Calculated properties

Formula	Case	Method	Remark	Mean Bader charge of H2O bound to no cations (at the polarization's negative face) [e]	Average bond length of H₂O coordinated to 1 cation on the negatively polarized surface [Å]	avg. Bader partial charge of H₂O (bound to 1 cation, negative polar surface) [e]
substrate-free Hf₀.₅Zr₀.₅O₂ film with a thickness of 8 cation layers, cut parallel to the (101) plane of the polar Pca21 crystal	P ∥ c, alternating Hf/Zr planes, 4 H₂O(ads)/37 Å² on each face	r²SCAN+rVV10	not checked against measurements; it may have no barrier to the lower form; only metastable	-0.01	2.26	-0.01